[PBE] L21 Rh₂TiSn: volume per atom = 16.0 Å3/atom